First-principles data

| Formula | Space group | Theory | Formation energy per atom [eV atom⁻¹] |
|---|---|---|---|
| calcium yttrium tin oxide CaY<sub>2</sub>SnO<sub>6</sub> | R-3 | r2SCAN meta-GGA | -3.09 |
| V<sub>2</sub>MnCo<sub>3</sub>Ga<sub>2</sub> intermetallic | Pn-3m | r2SCAN meta-GGA | -0.28 |
| Sr3Zn2Al3 | Cmcm | r2SCAN meta-GGA | -0.26 |
| Ti<sub>2</sub>V<sub>2</sub>Mo<sub>3</sub> intermetallic | R-3m | r2SCAN meta-GGA | -0.08 |